compound & case & theory & remark & energy barrier [eV] & ΔE$_{rxn}$ to the adsorbed products [eV] & ΔE$_{r}$ (gaseous product desorbed) [eV] & energy cost of desorbing the volatile by-product [eV] \\
\hline
amorphous MoO$_{3}$ slab with a surface OH density of 4.1 per nm², modeling the native oxide on molybdenum & reaction C6H11O* + H* → C6H12O at a full inhibitor layer of 3-hexyne (bound by hexyne + H* → C6H11*; 2.7 per nm²), 1.46 nm² surface unit cell & optB88-vdW//r2SCAN+rVV10 & r2SCAN+rVV10 missed its lab check on layers' densities and losses; one patch of a glass that a learned potential made; the reference surface relaxed to a lower form & 1.27 & 0.81 & 2.89 & 2.08 \\